Simulation summary

r2SCAN predicts that the (21-1) surface plane of Sc2O2(SeO3) (No. 14) (terminated by OSe (out of Sc2OSe), with O, half a layer of O, half a layer of O, O, 2 O, O, 2 Sc (out of Sc2OSe) and Sc2OSe beneath, from the bulk band edges) has an ionization potential of 6.95 eV.

r²SCAN+rVV10 gives the (0001) surface plane of WMoS4 (No. 187) (S-terminated, with W beneath, from the bulk band edges) an ionization potential of 5.36 eV.

r2SCAN gives the (100) surface plane of Cu6TaNbS8 (No. 115) (terminated by half a layer of Cu2S2, with CuNbS2, Cu2S2 and CuTaS2 beneath, from the bulk band edges) an ionization potential of 5.02 eV.

HSE06 gives the (111) surface plane of lutetium titanate (Lu2Ti2O7) (No. 12) (O-terminated, with O and Lu beneath, from the bulk band edges) an ionization potential of 7.43 eV.

r2SCAN predicts that the (100) surface of tetragonal PbTiO3 (P4mm) (ending in PbO over TiO2, from the bulk band edges) has an ionization potential of 4.63 eV. Experimentally, PbTiO3 (P4mm) has an ionisation energy of 6.9 eV (valence band maximum relative to vacuum).

r2SCAN gives the (11-20) surface plane of KZnBe3F9 (No. 188) (F-terminated, with half a layer of Be2F4, F, Be and 4 F beneath, from the bulk band edges) an ionization potential of 10.39 eV.

r²SCAN+U predicts that the (11-20) surface plane of FeAuF6 (No. 148) (F-terminated, with F and F beneath, from the bulk band edges) has an ionization potential of 8.97 eV.

r2SCAN gives the (10-11) surface plane of rosiaite-type calcium metaantimonate (O-terminated, with O and Sb beneath, from the bulk band edges) an ionization potential of 8.03 eV.

r2SCAN gives the (01-12) surface plane of rhombohedral K2Sn2O3 (K2O-terminated, with Sn2O2 beneath, from the bulk band edges) an ionization potential of 2.00 eV.

r2SCAN predicts that the (110) surface of In7GaO12 (C2/c) (ending in InO2 over Ga2O2, from the bulk band edges) has an ionization potential of 6.72 eV.

r²SCAN+rVV10 predicts that the (20-1) surface plane of PdSiS3 (No. 12) (S-terminated, with Pd beneath, from the bulk band edges) has an ionization potential of 6.10 eV.

r²SCAN+rVV10 predicts that the (10-12) surface plane of CaZn2Sb2 (No. 164) (Sb-terminated, with Zn beneath, from the bulk band edges) has an ionization potential of 4.30 eV.

HSE06 predicts that the (001) surface plane of BaYCuTe3 (No. 63) (terminated by half a layer of BaCuTe, with Te beneath, from the bulk band edges) has an ionization potential of 4.69 eV.

r²SCAN+rVV10 gives the (001) surface plane of iodosyl sulfate (SI2O6) (No. 15) (O-terminated, with 2 O beneath, from the bulk band edges) an ionization potential of 7.40 eV.

HSE06 predicts that the (001) surface plane of Cu2CdGeSe2S2 (No. 5) (terminated by half a layer of Cd, with Se beneath, from the bulk band edges) has an ionization potential of 5.43 eV.

HSE06 gives the (100) surface plane of Sn4Se3S (No. 6) (Sn-terminated, with Se beneath, from the bulk band edges) an ionization potential of 4.57 eV.